alpha-quartz SiO2 (P3221), Sn on Si's site next to interstitial Na, charge 0, spin 1/2, about C1 symmetry, nucleus: O with 1 Si at 1.59 Å, 1 Sn at 2.03 Å and 1 Na at 2.34 Å, 2.03 Å from the atom with the most spin by DD-PBE0 on HSE06 geometries -> isotropic part of the ¹⁷O hyperfine tensor -12.5 MHz, uniaxial hyperfine constant b of the oxygen-17 nucleus (A∥ = a + 2b) -3.36 MHz, C$_{Q}$(¹⁷O) -4.63 MHz, spin density integrated over the atom's Voronoi cell 0.018 electrons
hexagonal niobium nitride (P$\bar{6}$m2), substitutional Pd impurity at the Nb site, rich limits from the elemental reference phases or the onset of spontaneous vacancy formation, neglecting secondary compound phases by RPBE on r2SCAN geometries (remark: not checked against measurements) -> heat of solution of bulk palladium at the Nb-rich limit 3.66 eV, heat of solution of bulk palladium at the N-rich limit 1.75 eV
amorphous In-Zn oxide (In:Zn = 1:1), Zn atom (bonded to 4 O; 3.79 Å from the defect) at interstitial H (charge +1; as a hydroxyl; nearest metals In at 2.4 Å, Zn at 2.4 Å, In at 2.7 Å, Zn at 2.7 Å and In at 2.7 Å) by HSE06 on r2SCAN geometries (remark: such values missed their lab check; a learned potential made the glass) -> ⁶⁷Zn quadrupole coupling constant (C_Q) 23.8 MHz
the transition state of the gas-phase ligand exchange GeH(CH3)3 + Al(CH3)3 → Ge(CH3)4 + AlH(CH3)2, singlet path by ωB97X-D3(BJ) -> magnitude of the imaginary vibrational frequency 258 cm-1, additional inter-reactant Ge–Al bond distance 2.75 Å, order of the additional germanium-aluminum bond between the two reacting species from Mayer analysis 0.25, total Hirshfeld charge of the reactant 1 fragment 0.12 e
wurtzite GaN (P63mc), Mn on Ga's site next to Sc on Ga's site, charge +2, spin 1, about Cs symmetry, nucleus: Ga with 4 N at 1.92 to 2.04 Å, 3.2 Å from the atom with the most spin, mean of 2 alike by DD-PBE0 on HSE06 geometries -> nuclear quadrupole coupling constant (NQCC) of gallium-69 28.3 MHz, spin density integrated over the atom's Voronoi cell 0.008 electrons
reaction Al(C$_{2}$H$_{5}$)F* → Al(C$_{2}$H$_{5}$)* + F* on Ni$_{2}$Al$_{3}$(10$\bar{1}$1) by non-spin-polarized r2SCAN+rVV10//rev-vdW-DF2 in VASP (remark: the same calculation in rev-vdW-DF2 missed its lab check; these minima needn't be the lowest) -> forward energy barrier measured from the nearest reactant-side minimum along the reaction path 0.204 eV, reverse barrier from the local minimum just after the transition state 0.015 eV
an extra He atom in amorphous WN, in one cell, at the highest saddle of the easiest endless path, with nearby atoms W 1.90, W 2.03, N 2.11, N 2.17 Å away, without zero-point energy by RPBE on rescaled r2SCAN geometries (remark: not checked against measurements; for H in metallic glasses such barriers are mostly above the measured ones; a learned potential made the glass) -> permeation activation energy per atom relative to He gas 4.34 eV, E$_{a}$,diff 3.32 eV
HCN(a) → CN(a) + H(a) on RuAl(110)-Al/Ru by harmonic transition-state theory on RPBE//rev-vdW-DF2 -> log10 k$_{f}$(200 °C) in s⁻¹ 5.5, log10 k$_{f}$(300 °C) in s⁻¹ 7.0, log10 k$_{f}$(400 °C) in s⁻¹ 8.0, log₁₀(k_−1/s⁻¹), reverse step, per site with θ = 1 for each reacting adsorbate, T = 300 °C 6.6, log10 of the probability of reaction per surface impingement from the gas at 300 °C 0.0
Si vacancy–H complex near the Si$_{3}$N$_{4}$/Si(001) interface, located in Si, interface 1 at a distance of 3.8 Å by HISS (remark: one site in one model; the defect moves or rebonds away from this site; includes a wider rearrangement of the stack; the carrier is trapped on other atoms nearby; not checked against measurements) -> energy released on binding a free H atom, with the defect in charge state 0 both before and after 2.38 eV
a shorted capacitor of polar (Pca21) Hf0.5Zr0.5O2 (001) between Ta-ended TaN(111) electrodes, 8 cation planes thick, ordered alloy, rock-salt TaN strained to fit the film, abrupt single-domain model, polarization counted from cubic fluorite, with 1/2 O removed for each outermost cation at its top interface, polarized away from the top interface by r2SCAN+rVV10 (remark: not checked against measurements; an electrode reconstructed) -> normal component of the electric field within the film (negative if directed against the polarisation) 3.2 MV/cm
germanium vacancy close to the interface between SiO$_{2}$ and Si$_{0.5}$Ge$_{0.5}$(001) strained to the Si lattice constant, 3.3 Å into the Si$_{0.5}$Ge$_{0.5}$ from interface 2, site bonded to 2 Ge + 2 Si, E$_{F}$ at the Si$_{0.5}$Ge$_{0.5}$ VBM, vs. Ge by DFT-HSE06 (remark: one site in one model; a nearby site is lower; a lower state of another sort isn't counted; not converged with the cell's size; not checked against measurements) -> defect formation energy in charge state -1 3.71 eV
amorphous Ga-Zn oxide (Ga:Zn = 1:1), mean spectrum of 64 random O atoms, defect-free, 1 eV broadening, energy scale calibrated to ZnO's measured peak by LAK with a full core hole on r2SCAN geometries (remark: such values missed their lab check; a learned potential made the glass) -> oxygen K-edge XAS onset (0.25 Mb cross-section threshold) 532.33 eV, O K-edge XAS centroid (528–548 eV) 538.66 eV, position of the only O K-edge absorption peak 534.8 eV